With r2SCAN + Landauer transport, we obtain for substitutional Cl on Si sites at the (011) twin boundary in C54 TiSi2 (areal solute density 3.53 atoms/nm², lattice parameters ordered a < b < c) (remark: this method missed its lab check on pure metals' clean boundaries) a specific resistance added to the clean boundary's of 1.45 fΩ m², a specific resistance of 2.27 fΩ m², a mean electron reflection probability of 58.1 % and a Landauer conductance per area of 0.2561 ×10¹⁵ S/m².
With LAK + Landauer transport, we obtain for W at the (11-22)[1-100] symmetric tilt grain boundary in hcp Ru (substituting for Ru, 4.23 solute atoms per nm²) (remark: the same calculation in r2SCAN missed its lab check on pure metals' clean boundaries; may not be converged) a specific resistance added to the clean boundary's of 0.148 fΩ m², a specific resistance of 0.541 fΩ m², a mean electron reflection probability of 47.7 % and a Landauer conductance per area of 0.8814 ×10¹⁵ S/m².
With LAK + Landauer transport, we obtain for S at the asymmetric 52.2° grain boundary (3 -4 0)/(2 -11 10) (Σ75) in fcc Cu (lowest arrangement found, 4.17 solute atoms per nm²) (remark: the same calculation in r2SCAN missed its lab check on pure metals' clean boundaries; the solute changed the boundary's structure; a lower structure may exist) a specific resistance added to the clean boundary's of 0.485 fΩ m², a specific resistance of 0.687 fΩ m², a mean electron reflection probability of 44.5 % and a Landauer conductance per area of 0.6475 ×10¹⁵ S/m².
Calculations on interstitial C at the asymmetric 48.9° grain boundary (1 -4 0)/(-10 -2 7) (Σ51) in bcc Mo (site ranked 50 of 123 from the most stable by a learned potential, 0.81 solute atoms per nm²) with r2SCAN + Landauer transport (remark: this method missed its lab check on pure metals' clean boundaries) yield a specific resistance added to the clean boundary's of 0.026 fΩ m², a specific resistance of 1.04 fΩ m², a mean electron reflection probability (incident from the (1 -4 0) grain) of 57.0 %, a mean electron reflection probability (incident from the (-10 -2 7) grain) of 54.8 % and a Landauer conductance per area of 0.5350 ×10¹⁵ S/m².
With LAK + Landauer transport, we obtain for chlorine occupying aluminum sites at a Σ7 (321)/[-111] symmetrical tilt boundary in NiAl with the CsCl structure (number of solute atoms per unit GB area = 3.26 nm⁻²) (remark: the same calculation in r2SCAN missed its lab check on pure metals' clean boundaries; the solute changed the boundary's structure; may not be converged) a specific resistance added to the clean boundary's of 0.199 fΩ m², a specific resistance of 0.990 fΩ m², a mean electron reflection probability of 50.8 % and a Landauer conductance per area of 0.5133 ×10¹⁵ S/m².
Calculations on Si substituting for Ru at the Σ3 (112)[1-10] symmetric tilt grain boundary in CsCl-type RuAl (4.59 solute atoms per nm²) with r2SCAN + Landauer transport (remark: this method missed its lab check on pure metals' clean boundaries; the solute changed the boundary's structure; may not be converged) yield a specific resistance added to the clean boundary's of 1.31 fΩ m², a specific resistance of 1.97 fΩ m², a mean electron reflection probability of 72.9 % and a Landauer conductance per area of 0.3707 ×10¹⁵ S/m².
With PBEsol + Landauer transport, we obtain for zinc at a Σ5 coincidence-site-lattice symmetric tilt boundary in fcc Rh, (210) plane and [001] tilt axis (on Rh sites, solute coverage 3.1 atoms/nm²) (remark: the same calculation in r2SCAN missed its lab check on pure metals' clean boundaries; may not be converged) a specific resistance added to the clean boundary's of 0.198 fΩ m², a specific resistance of 0.516 fΩ m², a mean electron reflection probability of 54.7 % and a Landauer conductance per area of 1.061 ×10¹⁵ S/m².